Crystal & Symmetry & Functional & Theoretical band gap [eV] \\
\hline
Mg$_{2}$TiO$_{4}$ (magnesium orthotitanate) & No. 55 & HSE06 & 4.3 \\